1. SiO<sub>2</sub> in the Theta-1 (TON) structure at 310 K under 1 bar, unary Xe adsorption: VASP (rev-vdW-DF2) heat of adsorption 35.2 kJ/mol, intracrystalline transport barrier 0.934 RT, base-10 logarithm of the Henry's law coefficient in mmol/g/bar 1.84